Simulation summary

When HCl (I4mm) (at 1.5 GPa) is calculated with HSE06 hybrid DFT (remark: doubtful: it includes the strain energy of another functional's geometry), the enthalpy relative to the Pnma structure is 28.68 meV/atom.